First-principles data

| crystal | space group | case | functional | remark | result |
|---|---|---|---|---|---|
| RuPt2Al4 | R-3m, no. 166 | - | DFT-r2SCAN | - | D(E) averaged from about 0.4 eV below to about 0.4 eV above EF 0.277 states/eV per atom |
| MgCd2Hg2Te5 | Cm, no. 8 | neutral mercury self-interstitial, 30-atom supercell, elemental reference states | DFT-r2SCAN | - | ΔEf 1.27 eV |
| Ba2HgAsSb | P-1 | neutral Ba vacancy (8-fold site), 30-atom cell, from the pure elements | DFT-PBEsol | - | ΔEf 4.11 eV |
| KLiZnO2 | C2/m | Fe substituting for Zn, 1 in 6 | DFT-PBEsol | - | total spin moment ms of the cell 4.074 μB; largest local spin magnetic moment μ_spin 3.129 μB |
| TaRu2Fe | Fm-3m, no. 225 | (110) surface plane, 6.5 Å thick film | DFT-PBEsol | - | D(E) averaged from about 0.2 eV below to about 0.2 eV above EF 0.972 states/eV per atom; spin polarization P close to the Fermi level -10.85 %; largest local spin magnetic moment μ_spin 2.950 μB |
| TiCoAl4 | Amm2 | neutral C interstitial, 36-atom cell, from the pure elements | DFT-PBEsol | - | ΔEf 1.07 eV |
| HfTiSnS6 | Cm, no. 8 | - | HSE06+D3(BJ) | - | calculated energy band gap 1.32 eV |
| Cu2Sb2S5 | - | titanium at the antimony position in a sheet, on 1 of 8 sublattice sites | DFT-r2SCAN | doubtful: the cells may differ in a second way, such as a distortion that only some of them made, so their differences needn't come from the stated change | cell parameter a 3.750 Å; b lattice parameter 6.200 Å; thickness between the outermost atoms 6.223 Å; relative change in area per atom -0.844 % |
| BaAl2S2Se2 | Cccm | As substituting for S, 1 in 8 | DFT-HSE06 | - | substitution energy E_sub 2.89 eV |
| Ti2WC2 | R3m, no. 160 | niobium at the titanium position (3-fold site), on 1 of 14 sublattice sites | DFT-HSE06 | - | D(E) averaged from about 0.4 eV below to about 0.4 eV above EF 0.205 states/eV per atom |
| Mn2Au9Ag | P4/mmm, no. 123 | neutral manganese vacancy, cell size N_atoms = 24 | SOGGA | not the ground state | D(E) averaged from about 0.4 eV below to about 0.4 eV above EF 0.425 states/eV per atom; spin polarization P close to the Fermi level -26.65 %; total spin moment ms of the cell 13.92 μB; largest local spin magnetic moment μ_spin 4.158 μB |
| HfTaW2Si2 | Fmm2, no. 42 | neutral hafnium vacancy, 36-atom supercell, elemental reference states | DFT-r2SCAN | - | ΔEf 2.44 eV |
| Ag2HgSnS4 | Pmn2_1, no. 31 | - | DFT (LDA) | doubtful: it includes the strain energy of another functional's geometry | E_f -0.35 eV per atom |
| Y3Ni2Zn | P4/mmm, no. 123 | - | DFT-r2SCAN | - | E_f -0.35 eV per atom |
| NaIrS2 | P-3m1, no. 164 | (11-20) surface plane, 9.1 Å thick film | DFT-HSE06 | - | calculated energy band gap 1.19 eV |
| MgHfNiZn | F-43m, no. 216 | (110) surface plane, 6.7 Å thick film | DFT-r2SCAN | - | electron work function 4.09 eV |